Simulation summary

When La<sub>2</sub>ZrSe<sub>5</sub> [Pnma, #62] is calculated with Boltzmann equation in r2SCAN+rVV10, the proportion of κ<sub>L</sub> due to wave-like phonon tunnelling at 300 K (Boltzmann equation, r2SCAN) is 17.00 %, the ratio of the largest to the smallest principal lattice thermal conductivity at 300 K in r2SCAN with van der Waals interactions is 1.7, the lowest directional κ<sub>L</sub> at 300 K (r2SCAN+vdW) is 1.17 W m-1 K-1, the mode-averaged phonon linewidth normalized by frequency at 300 K in r2SCAN with van der Waals corrections is 1.5 % and the BTE-calculated mean phonon thermal conductivity κ<sub>ph</sub> at 300 K using the r²SCAN functional is 1.63 W m-1 K-1. We ran Boltzmann equation in r2SCAN+rVV10 on VS3 [P21/m] and found that its proportion of κ<sub>L</sub> due to wave-like phonon tunnelling at 300 K (Boltzmann equation, r2SCAN) is 1.80 % and its mean relative phonon linewidth at 300 K (BTE, r2SCAN) is 2.03 %. We ran Boltzmann equation in r2SCAN on gallium mononitride [R3m, #160] and found that its proportion of κ<sub>L</sub> due to wave-like phonon tunnelling at 300 K (Boltzmann equation, r2SCAN) is 0.13 %, its highest-to-lowest directional ratio of lattice thermal conductivity κ<sub>l</sub> at 300 K obtained by solving the BTE with r2SCAN force constants is 1.04, its lowest directional κ<sub>L</sub> at 300 K (r2SCAN, phonon BTE) is 185.03 W m-1 K-1, its mean relative phonon linewidth at 300 K (BTE, r2SCAN) is 0.16 % and its isotropic average of the lattice thermal conductivity at 300 K at the r2SCAN level is 190.1 W m-1 K-1. In the lab, GaN (P63mc) shows a thermal conductivity of 2.4 W/(cm K). When Ba<sub>2</sub>MgO<sub>3</sub> [C2/c, #15] is calculated with Boltzmann equation in r2SCAN, the proportion of κ<sub>L</sub> due to wave-like phonon tunnelling at 300 K (Boltzmann equation, r2SCAN) is 22.32 %, the highest-to-lowest directional ratio of lattice thermal conductivity κ<sub>l</sub> at 300 K obtained by solving the BTE with r2SCAN force constants is 1.23, the lowest directional κ<sub>L</sub> at 300 K (r2SCAN, phonon BTE) is 1.79 W m-1 K-1, the mean relative phonon linewidth at 300 K (BTE, r2SCAN) is 3.77 % and the isotropic average of the lattice thermal conductivity at 300 K at the r2SCAN level is 2.06 W m-1 K-1. We ran Boltzmann equation in r2SCAN on La<sub>2</sub>HfO<sub>5</sub> [Pnma, #62] and found that its proportion of κ<sub>L</sub> due to wave-like phonon tunnelling at 300 K (Boltzmann equation, r2SCAN) is 7.83 %, its highest-to-lowest directional ratio of lattice thermal conductivity κ<sub>l</sub> at 300 K obtained by solving the BTE with r2SCAN force constants is 2.32, its κ<sub>lat</sub> along the lowest-conductivity axis (T = 300 K, r²SCAN) is 3.70 W m-1 K-1, its mean relative phonon linewidth at 300 K (BTE, r2SCAN) is 2.36 % and its BTE-calculated mean phonon thermal conductivity κ<sub>ph</sub> at 300 K using the r²SCAN functional is 5.40 W m-1 K-1. When ottemannite ditin trisulfide is calculated with Boltzmann equation in r2SCAN+rVV10, the proportion of κ<sub>L</sub> due to wave-like phonon tunnelling at 300 K (Boltzmann equation, r2SCAN) is 7.77 %, the highest-to-lowest directional ratio of lattice thermal conductivity κ<sub>l</sub> at 300 K obtained by solving the BTE with r2SCAN force constants is 5.83, the lowest directional κ<sub>L</sub> at 300 K (r2SCAN, phonon BTE) is 0.77 W m-1 K-1, the mean relative phonon linewidth at 300 K (BTE, r2SCAN) is 2.36 % and the direction-averaged lattice thermal conductivity κ<sub>L</sub> at 300 K from dispersion-corrected r2SCAN is 2.09 W m-1 K-1. We ran Boltzmann equation in r2SCAN on YZr<sub>2</sub>Co<sub>2</sub>NiSb<sub>3</sub> [Imm2, #44] and found that its proportion of κ<sub>L</sub> due to wave-like phonon tunnelling at 300 K (Boltzmann equation, r2SCAN) is 2.38 %, its highest-to-lowest directional ratio of lattice thermal conductivity κ<sub>l</sub> at 300 K obtained by solving the BTE with r2SCAN force constants is 1.26, its lowest directional κ<sub>L</sub> at 300 K (r2SCAN, phonon BTE) is 9.86 W m-1 K-1, its mean relative phonon linewidth at 300 K (BTE, r2SCAN) is 0.53 % and its isotropic average of the lattice thermal conductivity at 300 K at the r2SCAN level is 11.5 W m-1 K-1. We ran Boltzmann equation in r2SCAN+rVV10 on MgCdSb<sub>4</sub> [C222<sub>1</sub>, #20] and found that its proportion of κ<sub>L</sub> due to wave-like phonon tunnelling at 300 K (Boltzmann equation, r2SCAN) is 6.52 %, its highest-to-lowest directional ratio of lattice thermal conductivity κ<sub>l</sub> at 300 K obtained by solving the BTE with r2SCAN force constants is 1.21, its lowest directional κ<sub>L</sub> at 300 K (r2SCAN, phonon BTE) is 1.03 W m-1 K-1, its mean relative phonon linewidth at 300 K (BTE, r2SCAN) is 2.40 % and its BTE-calculated mean phonon thermal conductivity κ<sub>ph</sub> at 300 K using the r²SCAN functional is 1.15 W m-1 K-1. When NiGeS [Pmn2<sub>1</sub>, #31] is calculated with Boltzmann equation in r2SCAN+rVV10, the proportion of κ<sub>L</sub> due to wave-like phonon tunnelling at 300 K (Boltzmann equation, r2SCAN) is 0.00 % and the mean relative phonon linewidth at 300 K (BTE, r2SCAN) is 0.40 %. We ran Boltzmann equation in r2SCAN on K<sub>2</sub>Zn<sub>3</sub>SnP<sub>4</sub> [Cm, #8] and found that its proportion of κ<sub>L</sub> due to wave-like phonon tunnelling at 300 K (Boltzmann equation, r2SCAN) is 6.20 %, its highest-to-lowest directional ratio of lattice thermal conductivity κ<sub>l</sub> at 300 K obtained by solving the BTE with r2SCAN force constants is 3.15, its lowest directional κ<sub>L</sub> at 300 K (r2SCAN, phonon BTE) is 0.99 W m-1 K-1, its mean relative phonon linewidth at 300 K (BTE, r2SCAN) is 3.05 % and its isotropic average of the lattice thermal conductivity at 300 K at the r2SCAN level is 2.3 W m-1 K-1. When WMo<sub>3</sub>S<sub>8</sub> [P6<sub>3</sub>/mmc, #194] is calculated with Boltzmann equation in r2SCAN+rVV10 (remark: relaxed again to a volume 9% larger than its try's), the proportion of κ<sub>L</sub> due to wave-like phonon tunnelling at 300 K (Boltzmann equation, r2SCAN) is 0.60 %, the highest-to-lowest directional ratio of lattice thermal conductivity κ<sub>l</sub> at 300 K obtained by solving the BTE with r2SCAN force constants is 27.86, the lowest directional κ<sub>L</sub> at 300 K (r2SCAN+vdW) is 2.28 W m-1 K-1, the mode-averaged phonon linewidth normalized by frequency at 300 K in r2SCAN with van der Waals corrections is 0.2 % and the BTE-calculated mean phonon thermal conductivity κ<sub>ph</sub> at 300 K using the r²SCAN functional is 43.15 W m-1 K-1. When FeSi2 [Cmce] is calculated with Boltzmann equation in r2SCAN, the proportion of κ<sub>L</sub> due to wave-like phonon tunnelling at 300 K (Boltzmann equation, r2SCAN) is 3.00 %, the highest-to-lowest directional ratio of lattice thermal conductivity κ<sub>l</sub> at 300 K obtained by solving the BTE with r2SCAN force constants is 1.02, the lowest directional κ<sub>L</sub> at 300 K (r2SCAN, phonon BTE) is 26.59 W m-1 K-1, the mean relative phonon linewidth at 300 K (BTE, r2SCAN) is 0.30 % and the isotropic average of the lattice thermal conductivity at 300 K at the r2SCAN level is 26.91 W m-1 K-1. Experiment gives it a thermal conductivity of 12 W/(m K) (ceramic, 293 K). When In<sub>6</sub>MoO<sub>12</sub> [R-3, #148] is calculated with Boltzmann equation in r2SCAN, the proportion of κ<sub>L</sub> due to wave-like phonon tunnelling at 300 K (Boltzmann equation, r2SCAN) is 34.13 %, the highest-to-lowest directional ratio of lattice thermal conductivity κ<sub>l</sub> at 300 K obtained by solving the BTE with r2SCAN force constants is 1.20, the κ<sub>lat</sub> along the lowest-conductivity axis (T = 300 K, r²SCAN) is 2.10 W m-1 K-1, the mean relative phonon linewidth at 300 K (BTE, r2SCAN) is 5.93 % and the BTE-calculated mean phonon thermal conductivity κ<sub>ph</sub> at 300 K using the r²SCAN functional is 2.21 W m-1 K-1. We ran Boltzmann equation in r2SCAN on MgAl<sub>10</sub>O<sub>16</sub> [R3m, #160] and found that its proportion of κ<sub>L</sub> due to wave-like phonon tunnelling at 300 K (Boltzmann equation, r2SCAN) is 6.02 %, its highest-to-lowest directional ratio of lattice thermal conductivity κ<sub>l</sub> at 300 K obtained by solving the BTE with r2SCAN force constants is 1.03, its lowest directional κ<sub>L</sub> at 300 K (r2SCAN, phonon BTE) is 25.18 W m-1 K-1, its mean relative phonon linewidth at 300 K (BTE, r2SCAN) is 0.81 % and its isotropic average of the lattice thermal conductivity at 300 K at the r2SCAN level is 25.8 W m-1 K-1. We ran Boltzmann equation in r2SCAN on A-type dysprosium sesquioxide and found that its proportion of κ<sub>L</sub> due to wave-like phonon tunnelling at 300 K (Boltzmann equation, r2SCAN) is 4.93 %, its highest-to-lowest directional ratio of lattice thermal conductivity κ<sub>l</sub> at 300 K obtained by solving the BTE with r2SCAN force constants is 1.06, its lowest directional κ<sub>L</sub> at 300 K (r2SCAN, phonon BTE) is 5.61 W m-1 K-1, its mean relative phonon linewidth at 300 K (BTE, r2SCAN) is 2.95 % and its isotropic average of the lattice thermal conductivity at 300 K at the r2SCAN level is 5.9 W m-1 K-1. We ran Boltzmann equation in r2SCAN on Zn<sub>2</sub>Ge<sub>2</sub>As<sub>3</sub>P [C2, #5] and found that its proportion of κ<sub>L</sub> due to wave-like phonon tunnelling at 300 K (Boltzmann equation, r2SCAN) is 0.47 %, its highest-to-lowest directional ratio of lattice thermal conductivity κ<sub>l</sub> at 300 K obtained by solving the BTE with r2SCAN force constants is 1.06, its lowest directional κ<sub>L</sub> at 300 K (r2SCAN, phonon BTE) is 18.52 W m-1 K-1, its mean relative phonon linewidth at 300 K (BTE, r2SCAN) is 0.76 % and its isotropic average of the lattice thermal conductivity at 300 K at the r2SCAN level is 19.2 W m-1 K-1. When K2TaSbO6 [R3] is calculated with Boltzmann equation in r2SCAN, the proportion of κ<sub>L</sub> due to wave-like phonon tunnelling at 300 K (Boltzmann equation, r2SCAN) is 4.27 %, the highest-to-lowest directional ratio of lattice thermal conductivity κ<sub>l</sub> at 300 K obtained by solving the BTE with r2SCAN force constants is 2.81, the κ<sub>lat</sub> along the lowest-conductivity axis (T = 300 K, r²SCAN) is 2.10 W m-1 K-1, the mean relative phonon linewidth at 300 K (BTE, r2SCAN) is 2.03 % and the BTE-calculated mean phonon thermal conductivity κ<sub>ph</sub> at 300 K using the r²SCAN functional is 4.70 W m-1 K-1. When HgAs2 [P43212] is calculated with Boltzmann equation in r2SCAN, the proportion of κ<sub>L</sub> due to wave-like phonon tunnelling at 300 K (Boltzmann equation, r2SCAN) is 4.06 %, the highest-to-lowest directional ratio of lattice thermal conductivity κ<sub>l</sub> at 300 K obtained by solving the BTE with r2SCAN force constants is 1.12, the lowest directional κ<sub>L</sub> at 300 K (r2SCAN, phonon BTE) is 1.24 W m-1 K-1, the mean relative phonon linewidth at 300 K (BTE, r2SCAN) is 1.52 % and the BTE-calculated mean phonon thermal conductivity κ<sub>ph</sub> at 300 K using the r²SCAN functional is 1.29 W m-1 K-1. We ran Boltzmann equation in r2SCAN+rVV10 on Ag<sub>2</sub>ZnGeTe<sub>4</sub> [Pc, #7] and found that its proportion of κ<sub>L</sub> due to wave-like phonon tunnelling at 300 K (Boltzmann equation, r2SCAN) is 15.64 %, its highest-to-lowest directional ratio of lattice thermal conductivity κ<sub>l</sub> at 300 K obtained by solving the BTE with r2SCAN force constants is 1.32, its lowest directional κ<sub>L</sub> at 300 K (r2SCAN, phonon BTE) is 0.80 W m-1 K-1, its mean relative phonon linewidth at 300 K (BTE, r2SCAN) is 4.03 % and its BTE-calculated mean phonon thermal conductivity κ<sub>ph</sub> at 300 K using the r²SCAN functional is 0.90 W m-1 K-1. We ran Boltzmann equation in r2SCAN on Sc<sub>3</sub>InS<sub>6</sub> [R3, #146] and found that its proportion of κ<sub>L</sub> due to wave-like phonon tunnelling at 300 K (Boltzmann equation, r2SCAN) is 10.04 %, its highest-to-lowest directional ratio of lattice thermal conductivity κ<sub>l</sub> at 300 K obtained by solving the BTE with r2SCAN force constants is 1.14, its lowest directional κ<sub>L</sub> at 300 K (r2SCAN, phonon BTE) is 2.75 W m-1 K-1, its mean relative phonon linewidth at 300 K (BTE, r2SCAN) is 2.32 % and its BTE-calculated mean phonon thermal conductivity κ<sub>ph</sub> at 300 K using the r²SCAN functional is 2.88 W m-1 K-1. When MgHgSn2As4 [I-4] is calculated with Boltzmann equation in r2SCAN+rVV10, the proportion of κ<sub>L</sub> due to wave-like phonon tunnelling at 300 K (Boltzmann equation, r2SCAN) is 2.80 %, the highest-to-lowest directional ratio of lattice thermal conductivity κ<sub>l</sub> at 300 K obtained by solving the BTE with r2SCAN force constants is 1.23, the lowest directional κ<sub>L</sub> at 300 K (r2SCAN, phonon BTE) is 2.09 W m-1 K-1, the mean relative phonon linewidth at 300 K (BTE, r2SCAN) is 1.88 % and the direction-averaged lattice thermal conductivity κ<sub>L</sub> at 300 K from dispersion-corrected r2SCAN is 2.41 W m-1 K-1. When MgSn2O5 [Cmcm] is calculated with Boltzmann equation in r2SCAN, the proportion of κ<sub>L</sub> due to wave-like phonon tunnelling at 300 K (Boltzmann equation, r2SCAN) is 3.12 %, the highest-to-lowest directional ratio of lattice thermal conductivity κ<sub>l</sub> at 300 K obtained by solving the BTE with r2SCAN force constants is 1.20, the lowest directional κ<sub>L</sub> at 300 K (r2SCAN, phonon BTE) is 9.99 W m-1 K-1, the mean relative phonon linewidth at 300 K (BTE, r2SCAN) is 2.29 % and the isotropic average of the lattice thermal conductivity at 300 K at the r2SCAN level is 11.17 W m-1 K-1. We ran Boltzmann equation in r2SCAN on K3Na2LiAsP17 [P1] and found that its proportion of κ<sub>L</sub> due to wave-like phonon tunnelling at 300 K (Boltzmann equation, r2SCAN) is 57.66 %, its highest-to-lowest directional ratio of lattice thermal conductivity κ<sub>l</sub> at 300 K obtained by solving the BTE with r2SCAN force constants is 1.13, its lowest directional κ<sub>L</sub> at 300 K (r2SCAN, phonon BTE) is 0.28 W m-1 K-1, its mean relative phonon linewidth at 300 K (BTE, r2SCAN) is 7.37 % and its isotropic average of the lattice thermal conductivity at 300 K at the r2SCAN level is 0.29 W m-1 K-1. When MgHg<sub>2</sub>CdSe<sub>4</sub> [I-42m, #121] is calculated with Boltzmann equation in r2SCAN+rVV10, the proportion of κ<sub>L</sub> due to wave-like phonon tunnelling at 300 K (Boltzmann equation, r2SCAN) is 20.05 %, the highest-to-lowest directional ratio of lattice thermal conductivity κ<sub>l</sub> at 300 K obtained by solving the BTE with r2SCAN force constants is 1.90, the lowest directional κ<sub>L</sub> at 300 K (r2SCAN, phonon BTE) is 0.38 W m-1 K-1, the mean relative phonon linewidth at 300 K (BTE, r2SCAN) is 7.01 % and the BTE-calculated mean phonon thermal conductivity κ<sub>ph</sub> at 300 K using the r²SCAN functional is 0.60 W m-1 K-1. When Al<sub>6</sub>WO<sub>12</sub> [P1, #1] is calculated with Boltzmann equation in r2SCAN, the proportion of κ<sub>L</sub> due to wave-like phonon tunnelling at 300 K (Boltzmann equation, r2SCAN) is 6.09 %, the highest-to-lowest directional ratio of lattice thermal conductivity κ<sub>l</sub> at 300 K obtained by solving the BTE with r2SCAN force constants is 1.33, the κ<sub>lat</sub> along the lowest-conductivity axis (T = 300 K, r²SCAN) is 7.40 W m-1 K-1, the mean relative phonon linewidth at 300 K (BTE, r2SCAN) is 1.19 % and the BTE-calculated mean phonon thermal conductivity κ<sub>ph</sub> at 300 K using the r²SCAN functional is 8.96 W m-1 K-1. When Be<sub>2</sub>Si<sub>2</sub>AsP<sub>3</sub> [C2, #5] is calculated with Boltzmann equation in r2SCAN, the proportion of κ<sub>L</sub> due to wave-like phonon tunnelling at 300 K (Boltzmann equation, r2SCAN) is 0.06 %, the highest-to-lowest directional ratio of lattice thermal conductivity κ<sub>l</sub> at 300 K obtained by solving the BTE with r2SCAN force constants is 1.07, the lowest directional κ<sub>L</sub> at 300 K (r2SCAN, phonon BTE) is 80.34 W m-1 K-1, the mean relative phonon linewidth at 300 K (BTE, r2SCAN) is 0.24 %, the BTE-calculated mean phonon thermal conductivity κ<sub>ph</sub> at 300 K using the r²SCAN functional is 82.34 W m-1 K-1 and the isotropically averaged lattice contribution to the thermal conductivity for a crystallite size of 20 nm at 300 K (DFT, r2SCAN) is 7.9 W m-1 K-1. When Mg<sub>3</sub>TeSe<sub>2</sub> [Cc, #9] is calculated with Boltzmann equation in r2SCAN+rVV10, the proportion of κ<sub>L</sub> due to wave-like phonon tunnelling at 300 K (Boltzmann equation, r2SCAN) is 1.19 %, the highest-to-lowest directional ratio of lattice thermal conductivity κ<sub>l</sub> at 300 K obtained by solving the BTE with r2SCAN force constants is 1.17, the lowest directional κ<sub>L</sub> at 300 K (r2SCAN+vdW) is 8.80 W m-1 K-1, the mean relative phonon linewidth at 300 K (BTE, r2SCAN) is 0.71 % and the BTE-calculated mean phonon thermal conductivity κ<sub>ph</sub> at 300 K using the r²SCAN functional is 9.67 W m-1 K-1. When Be2SnSiP4 [I-4] is calculated with Boltzmann equation in r2SCAN, the proportion of κ<sub>L</sub> due to wave-like phonon tunnelling at 300 K (Boltzmann equation, r2SCAN) is 0.19 %, the highest-to-lowest directional ratio of lattice thermal conductivity κ<sub>l</sub> at 300 K obtained by solving the BTE with r2SCAN force constants is 1.25, the lowest directional κ<sub>L</sub> at 300 K (r2SCAN, phonon BTE) is 36.77 W m-1 K-1, the mean relative phonon linewidth at 300 K (BTE, r2SCAN) is 0.31 %, the BTE-calculated mean phonon thermal conductivity κ<sub>ph</sub> at 300 K using the r²SCAN functional is 43.01 W m-1 K-1 and the isotropically averaged lattice contribution to the thermal conductivity for a crystallite size of 20 nm at 300 K (DFT, r2SCAN) is 5.3 W m-1 K-1. When AgCdInS3 [Cm] is calculated with Boltzmann equation in r2SCAN+rVV10, the proportion of κ<sub>L</sub> due to wave-like phonon tunnelling at 300 K (Boltzmann equation, r2SCAN) is 9.00 %, the highest-to-lowest directional ratio of lattice thermal conductivity κ<sub>l</sub> at 300 K obtained by solving the BTE with r2SCAN force constants is 1.75, the lowest directional κ<sub>L</sub> at 300 K (r2SCAN, phonon BTE) is 0.86 W m-1 K-1, the mean relative phonon linewidth at 300 K (BTE, r2SCAN) is 3.70 % and the BTE-calculated mean phonon thermal conductivity κ<sub>ph</sub> at 300 K using the r²SCAN functional is 1.10 W m-1 K-1. When Cu2CdSiS4 [Pmn21] is calculated with Boltzmann equation in r2SCAN, the proportion of κ<sub>L</sub> due to wave-like phonon tunnelling at 300 K (Boltzmann equation, r2SCAN) is 3.47 %, the highest-to-lowest directional ratio of lattice thermal conductivity κ<sub>l</sub> at 300 K obtained by solving the BTE with r2SCAN force constants is 1.32, the lowest directional κ<sub>L</sub> at 300 K (r2SCAN, phonon BTE) is 3.22 W m-1 K-1, the mean relative phonon linewidth at 300 K (BTE, r2SCAN) is 2.98 % and the isotropic average of the lattice thermal conductivity at 300 K at the r2SCAN level is 3.9 W m-1 K-1. When GaAlSb<sub>2</sub> [R3m, #160] is calculated with Boltzmann equation in r2SCAN+rVV10, the proportion of κ<sub>L</sub> due to wave-like phonon tunnelling at 300 K (Boltzmann equation, r2SCAN) is 0.13 %, the highest-to-lowest directional ratio of lattice thermal conductivity κ<sub>l</sub> at 300 K obtained by solving the BTE with r2SCAN force constants is 1.09, the lowest directional κ<sub>L</sub> at 300 K (r2SCAN, phonon BTE) is 38.05 W m-1 K-1, the mean relative phonon linewidth at 300 K (BTE, r2SCAN) is 0.39 % and the BTE-calculated mean phonon thermal conductivity κ<sub>ph</sub> at 300 K using the r²SCAN functional is 40.24 W m-1 K-1. When NiPtS<sub>2</sub>Cl<sub>2</sub> [R-3m, #166] is calculated with Boltzmann equation in r2SCAN+rVV10, the proportion of κ<sub>L</sub> due to wave-like phonon tunnelling at 300 K (Boltzmann equation, r2SCAN) is 0.34 % and the mode-averaged phonon linewidth normalized by frequency at 300 K in r2SCAN with van der Waals corrections is 0.7 %.